a-InGaZnO (In:Ga:Zn = 3:1:1), O atom (bonded to 2 In and 2 Zn; 1.64 Å from the defect) at an O vacancy holding two H (charge +2; as one H on metal and a hydroxyl; the missing O was bonded to 3 In and 1 Zn; nearest metals In at 2.1 Å, In at 2.2 Å, Zn at 2.7 Å, In at 2.7 Å and Zn at 2.9 Å) by HSE06 on r²SCAN geometries (remark: such values missed their lab check; a learned potential made the glass) -> electric quadrupole coupling constant C_Q of the O-17 nucleus -2.92 MHz
Ga-Zn-O in the amorphous phase (Ga:Zn at. ratio 1:2), O atom (bonded to 1 Ga and 3 Zn; 2.95 Å from the defect) at an O vacancy (charge 0; the missing O was bonded to 1 Ga and 2 Zn; nearest metals Ga at 1.5 Å, Zn at 1.5 Å, Zn at 1.9 Å, Ga at 3.0 Å and Zn at 3.3 Å) by LAK on r²SCAN geometries (remark: such values missed their lab check; a learned potential made the glass) -> electric quadrupole coupling constant C_Q of the O-17 nucleus -1.24 MHz
a-InGaZnO (In:Ga:Zn = 1:4:1), O atom (bonded to 1 Ga and 2 Zn at 1.84 to 2.02 Å), undefected host, quenched structure no. 3 by LAK on r²SCAN geometries (remark: such values missed their lab check; a learned potential made the glass) -> electric quadrupole coupling constant C_Q of the O-17 nucleus 3.14 MHz
a-InGaZnO (In:Ga:Zn = 3:2:1), O atom (bonded to 2 Ga and 1 Zn at 1.81 to 1.96 Å), undefected host, quenched structure no. 7 by LAK on r²SCAN geometries (remark: such values missed their lab check; a learned potential made the glass) -> electric quadrupole coupling constant C_Q of the O-17 nucleus 5.20 MHz